Formula  Case  Functional  Remark  Result
pristine RuAl(110)  N atom (bonded to N, and to Ru of the surface) of intact adsorbed N2O, adsorbed at a surface density of 1.00 × 10¹⁴ per cm²  r²SCAN on r²SCAN+rVV10 geometries  at best metastable, as a reacted form is lower  ground-state Bader charge of N -0.40 e; Bader atomic charge q(N) in the core-hole final state, hole charge counted -0.76 e; number of electrons gained by the adsorbate on core-hole formation from Bader analysis, which overestimates the charge transfer 0.91
a-InGaZnO (In:Ga:Zn = 1:1:4)  In atom (bonded to 5 O; 3.40 Å from the defect) at an O vacancy holding two H (charge +2; as one H on metal and a hydroxyl; the missing O was bonded to 1 In and 3 Zn; nearest metals Zn at 1.9 Å, Zn at 2.0 Å, Zn at 2.4 Å, In at 2.6 Å and Ga at 3.1 Å)  LAK on r²SCAN geometries  such values missed their lab check, which had only other elements; a learned potential made the glass  nuclear quadrupole interaction constant C_Q(¹¹⁵In) -272 MHz
cubic SiC (3C, F-43m) with 3.12% of the silicon atoms replaced by tellurium (1.5×10²¹ cm⁻³)  ordered doping, neutral -43m-symmetry centers, lattice parameters constrained to undoped r2SCAN values, excluding spin-orbit coupling  DFT-r2SCAN  not checked against measurements; another form is close in energy, and other methods may prefer it  band velocity renormalization v/v_undoped at the Fermi surface (corrected for Brillouin-zone folding) 0.96; retained spectral weight (unfolded band, Fermi surface) 84 %; Te character of the band at the Fermi surface 18 %; percentage contribution of the replaced atom to the undoped band at the Fermi level 2.2 %
Al(hfac)I2 adsorbed on Al-terminated θ-CuAl2(001)  hfac: hexafluoroacetylacetonate  detailed balance with unit sticking on RPBE//rev-vdW-DF2  the same calculation in rev-vdW-DF2 missed its lab check on binding energies; an adsorbate has partly split; some starts fell apart, so it may be short-lived  lg(k_des/s⁻¹) at T = 200 °C 8.3; lg(k_des/s⁻¹) at T = 300 °C 10.2; lg(k_des/s⁻¹) at T = 400 °C 11.4